GGA-PBEsol run on Cs2PbPdCl6 (space group Fm-3m), neutral O interstitial, 40-atom cell, from the pure elements finished: formation enthalpy = 0.87 eV
r2SCAN+rVV10 run on BeZn2Te3 (space group Imm2, orthorhombic), (100)-oriented surface, 6.3 Å film finished: ionization potential (IP) = 5.56 eV
PBE0 run on Ga6As3P2Sb (space group Cm, monoclinic) (remark: doubtful: it includes the strain energy of another functional's geometry) finished: excess enthalpy over a mechanical mixture of Cm Ga6P5Sb and Cm Ga6As5Sb = 16.39 meV per atom
vdW-DF2 run on φ-Mn3Al10, substitutional nickel impurity at the aluminum site (12-fold site), 1 in 20 finished: average DOS within approximately ±0.4 eV of the Fermi level = 0.513 states/eV per atom, spin polarization around the Fermi energy = 12.98 %, net spin magnetisation per cell = 2.934 Bohr magnetons, highest spin magnetic moment among all atomic sites = 0.524 Bohr magnetons
r²SCAN run on Ba2GeO2S2 (space group P21/m) finished: average volume per atom = 22.5 Å³/atom
HSEsol run on BaPt2As2 (space group I4/mmm, tetragonal), (100)-oriented surface, 8.9 Å film (remark: doubtful) finished: work function Φ = 4.03 eV
HSE06 run on Ba2FeNbO6 (space group P4/mmm, tetragonal), neutral iron vacancy, 40-atom cell, from the pure elements (remark: not the ground state; doubtful: it includes the strain energy of another functional's geometry) finished: formation enthalpy = 5.75 eV
r²SCAN run on Y2Sb (space group P4/nmm, tetragonal), (001)-oriented surface, 8.4 Å film finished: mean nearest-neighbour distance = 3.180 Å, extent of the slab's atomic coordinates along the surface normal = 5.558 Å, minimum nearest-neighbour distance = 3.170 Å
MACE-MPA-0 (machine-learned potential) run on SnClBr (space group Pnma, orthorhombic), neutral bromine vacancy, 24-atom cell, from the pure elements (remark: doubtful: it includes the strain energy of another functional's geometry) finished: formation enthalpy = 2.35 eV
optB86b-vdW run on YScCS (space group R3m, rhombohedral) finished: calculated HOMO-LUMO gap = 0.000 eV
r²SCAN run on Zr4NbPd3 (space group P4/mmm), (110) surface, 9.6 Å film finished: average DOS within approximately ±0.2 eV of the Fermi level = 1.173 states/eV per atom
GGA-PBEsol run on ScV2B6 (space group P6/mmm, hexagonal), neutral antisite scandium on the vanadium sublattice, 27-atom cell, from the pure elements finished: formation enthalpy = -0.26 eV
TASK run on ordered Mg0.5Cd0.5S0.25Te0.75 (space group Cm, monoclinic), (010)-oriented surface, 8.9 Å film finished: calculated lowest direct bandgap = 3.391 eV
AM05 run on Mg2Cd3S5 (space group R-3m), Al substituting for Cd (site 2 of 2), 1 in 9 finished: calculated largest eigenvalue gap in the neighborhood of the Fermi level = 1.012 eV, calculated HOMO-LUMO gap = 0.000 eV
HSE06 run on HfTiNbN3 (space group P3m1, trigonal), (11-20)-oriented surface, 7.7 Å film (remark: doubtful: it includes the strain energy of another functional's geometry) finished: surface energy γ = 2.54 J m⁻²
MACE-MPA-0 (machine-learned potential) run on BaSnNb2O8 (space group C2/m, monoclinic), (110)-oriented surface, 10.0 Å film finished: surface energy γ = 0.66 J m⁻²